DFT results

Sc4GeS2 [Cmcm] by r2SCAN+rVV10 -> E_f -1.56 eV atom⁻¹
PbInTe2 [R-3m, #166] by r2SCAN+rVV10 -> E_f -0.41 eV atom⁻¹